formula  space group  method  formation enthalpy [eV atom⁻¹]
Al2BiP  I-42d  r²SCAN  -0.3
Rh2IrTe6  C2/m  r²SCAN  -0.4